Calculated properties

Crystal, Space group, System, Functional, Remark, Result
2H-Si, -, -2.4% isotropic strain within the (11-20) plane, r2SCAN, -, "energy relative to the unstrained cell 16.99 meV/atom; mean in-plane stress, positive in tension -5.748 GPa"
Ru2Co11NiZn2, "I4/mmm, No. 139", -1% isotropic strain within the (001) plane, PET-OMat-S (machine-learned potential), -, "energy relative to the unstrained cell 1.740 meV/atom; mean in-plane stress, positive in tension -2.475 GPa"
Be3Zn4S5Se2, "R3m, No. 160", +4.5% [1-100]/[0001] shear strain, PET-MAD-S 1.6+D3(BJ) (machine-learned potential), -, energy relative to the unstrained cell 4.109 meV/atom; shear stress 1.622 GPa
TiSn3SSe7, P3m1, -0.75% biaxial strain in the (0001) plane, PET-MAD-S 1.6+D3(BJ) (machine-learned potential), -, "energy relative to the unstrained cell 1.223 meV/atom; mean in-plane stress, positive in tension -1.078 GPa"
VMnIrRh, "Pmmm, No. 47", +4.5% isotropic strain within the (001) plane, PET-OMat-S (machine-learned potential), -, "energy relative to the unstrained cell 50.92 meV/atom; mean in-plane stress, positive in tension 12.27 GPa"
CaCuZn2Se4, "I-42m, No. 121", -1.2% [110] uniaxial strain, PBEsol, -, "energy relative to the unstrained cell 0.124 meV/atom; uniaxial stress, positive in tension -0.199 GPa"
Zn8SeTe7, "Pmm2, No. 25", +1.2% [100]/[001] shear strain, PET-OMat-S (machine-learned potential), -, energy relative to the unstrained cell 0.374 meV/atom; shear stress 0.345 GPa
InBP2, "P3m1, No. 156", -0.75% isotropic strain within the (0001) plane, PET-OMat-S (machine-learned potential), -, "energy relative to the unstrained cell 0.850 meV/atom; mean in-plane stress, positive in tension -0.963 GPa"
K4Cd4As2BiSb, "I4mm, No. 107", -3.6% isotropic strain within the (110) plane, AM05, -, "energy relative to the unstrained cell 14.95 meV/atom; mean in-plane stress, positive in tension -2.389 GPa"
Rh8Au, "I4/mmm, No. 139", -2% isotropic strain within the (001) plane, r2SCAN, doubtful, energy relative to the unstrained cell 15.12 meV/atom
In6GaAs6Sb, "R3m, No. 160", +3.6% isotropic strain within the (0001) plane, r2SCAN, -, "energy relative to the unstrained cell 25.00 meV/atom; mean in-plane stress, positive in tension 3.688 GPa"
BiSb3S2Se2Te2, Pm, -3.6% uniaxial strain along [100], PET-MAD-S 1.6+D3(BJ) (machine-learned potential), -, "energy relative to the unstrained cell 5.857 meV/atom; uniaxial stress, positive in tension -1.767 GPa"
PbSnO3, "I4/mcm, No. 140", "(001) in-plane biaxial strain of +1.5%, no out-of-plane cell relaxation", rMS-RPBEl, -, "energy relative to the unstrained cell 5.017 meV/atom; mean in-plane stress, positive in tension 4.559 GPa"
AgAuZnSiS4, "I-4, No. 82", "(001) in-plane biaxial strain of +2%, no out-of-plane cell relaxation", PBEsol, -, "energy relative to the unstrained cell 7.188 meV/atom; mean in-plane stress, positive in tension 2.860 GPa"
LaYFe2CGe2, Cm, -0.5% uniaxial strain along [100], PET-OMat-S (machine-learned potential), -, "energy relative to the unstrained cell 0.268 meV/atom; uniaxial stress, positive in tension -0.997 GPa"
CsKMoOF5, "Imm2, No. 44", "(010) in-plane biaxial strain of +2%, no out-of-plane cell relaxation", SevenNet-l3i5 (machine-learned potential), -, "energy relative to the unstrained cell 0.633 meV/atom; mean in-plane stress, positive in tension 0.225 GPa"